Simulation summary

crystal, case, method, result
α-quartz SiO2(10-10) with a vicinal silanol density of 7.6 nm⁻², "etch step (*O)3SiF + HF(g) → (*O)2SiF2 + *OH (HF breaking the Si-O back bond, with a neighbouring group of the surface as the proton's relay), cell area 1.31 nm²", r2SCAN+rVV10, change in outward dipole moment per cell from the initial surface to the adsorbed products -0.16 e Å
chlorine-passivated Si(100)-2×1 surface with one chlorine atom on each dimer atom, "etch step (*O)(*Si)(*SiCl)SiCl + Cl2(g) → (*O)(*SiCl)SiCl2 + *SiCl (Cl2 breaking the Si-Si back bond; O inserted in one of its back bonds), cell area 1.18 nm²", r2SCAN+rVV10, "outward surface dipole change per cell from before to after the step, with any gas-phase product removed 0.03 e Å"